Computed values

r²SCAN predicts that the (100) surface of Ca6NbO8 in Fm-3m (ending in Ca2NbO4 over O) has a work function of 2.4 eV.